Simulation summary

* hexagonal Pd2Ba (P6/mmm): PET-OMat-S (machine-learned potential) lowest ω_opt(Γ) (< 0 if imaginary) 70.59 1/cm
* trigonal TiZrW2N4 (P3m1): WC (remark: doubtful: it includes the strain energy of another functional's geometry) E_form -0.99 eV atom⁻¹